First-principles data

formula; symmetry; case; theory; vacuum work function [eV]
AlTi4N3 MAX phase; -; (10-10) surface plane; PBEsol; 3.56
FeNiAs4; P21/c, No. 14; (0 0 1) surface plane; r2SCAN; 5.11
ThNi5Si3; Cmcm, No. 63; (1 0 0) surface plane, spin polarisation off; r2SCAN; 4.29
Mg3NiRh2; Cmmm, No. 65; (1 0 0) surface plane, spin polarisation off; r2SCAN; 4.16
Cr5Si; P-3m1, No. 164; (01-11) surface plane; r2SCAN; 3.87
Ta7Nb8PtC16; P-1, No. 2; (3 0 1) surface plane; r2SCAN; 3.85
PrTh; R-3m, No. 166; (01-15) surface plane; r2SCAN; 3.16
Zr5Sn4; P63/mcm; (30-34) surface; r2SCAN; 4.07
PtAg2; P-3m1, No. 164; (10-10) surface plane; r2SCAN; 4.49
CsCl-type ScIr; -; (1 0 0) surface plane; PBEsol; 3.90
InAsTe3; P21/m, No. 11; (0 0 1) surface plane; r²SCAN+rVV10; 5.27
L21 Ni2VAl; -; (1 1 0) surface plane, spin polarisation off; PBEsol; 4.61